When the reaction Si-H* + B2H6 → Si-B2H5* + H2 (ligand exchange on a hydrogen-ended surface) on Si(100)-2×1 with both atoms of every dimer capped by a single H (1.18 nm² supercell) is calculated with RPBE//r²SCAN+rVV10 (remark: not checked against measurements; other bonds change too), the activation barrier from the adsorbed state is 1.52 eV, the apparent activation energy (TS relative to the separated reactants) is 1.70 eV, the reverse barrier from the adsorbed products is 1.34 eV and the overall activation energy, largest rise from any state to a later one, with desorption included is 1.70 eV.
We ran RPBE//r²SCAN+rVV10 on the reaction O-Zr(C5H5)(NMe2)2* + H2O → O-Zr(C5H5)(NMe2)(OH)* + HNMe2 (co-reactant's ligand exchange; following O-H* + ZrCp(NMe2)3 → O-Zr(C5H5)(NMe2)2* + HNMe2; the grafted Zr is bonded to one O of the surface) on α-cristobalite SiO2(101) with 4.9 single silanols per nm² (1.63 nm² cell) (remark: r2SCAN+rVV10 missed its lab check on barriers; a barrierless path may exist) and found that its activation barrier from the adsorbed state is 0.65 eV, its apparent activation energy (TS relative to the separated reactants) is 0.37 eV, its reverse barrier from the adsorbed products is 0.67 eV and its overall activation energy, largest rise from any state to a later one, with desorption included is 0.65 eV.